First-principles data

Q: What does r2SCAN meta-GGA give for CaAg₇(P₂O₇)₄ [C2, #5]?
A: The calculated density is 4.42 g cm⁻³, the energy relative to competing phases is 15 meV atom⁻¹ and the atomization energy per atom is 4.67 eV atom⁻¹.

Task: estimate the r2SCAN meta-GGA result for ZrNiZn5 [P4/mmm].
Answer: calculated density 7.28 g cm⁻³, energy relative to competing phases 40 meV atom⁻¹, atomization energy per atom 2.77 eV atom⁻¹ and N(EF) 0.37 per eV per atom

Task: estimate the r2SCAN meta-GGA result for La₆Ir₂Ag [P3̄1m, #162].
Answer: calculated density 6.80 g cm⁻³, energy relative to competing phases 77 meV atom⁻¹, atomization energy per atom 4.97 eV atom⁻¹ and N(EF) 0.99 per eV per atom

Task: estimate the r2SCAN meta-GGA result for Pb₂SnO₄ [Pbam, #55].
Answer: calculated density 8.04 g cm⁻³, energy relative to competing phases -25 meV atom⁻¹ and atomization energy per atom 4.40 eV atom⁻¹